LiSr3TaO6 (R-3c), conduction-band electrons; HSE06+SOC; Seebeck coefficient at 600 K (doping 1e+18 per cm³): -713 μV/K; Seebeck coefficient at 600 K (doping 1e+19 per cm³): -515 μV/K; Seebeck coefficient at 600 K (doping 1e+20 per cm³): -318 μV/K; Seebeck coefficient at 600 K (doping 1e+21 per cm³): -131 μV/K
AgCrSnSe2S2 (Imm2); r²SCAN; rms displacement along one axis at 298 K (Ag): 0.129 Å; rms displacement along one axis at 298 K (Cr): 0.086 Å; rms displacement along one axis at 298 K (Sn): 0.097 Å; rms displacement along one axis at 298 K (Se): 0.093 Å; rms displacement along one axis at 298 K (S): 0.093 Å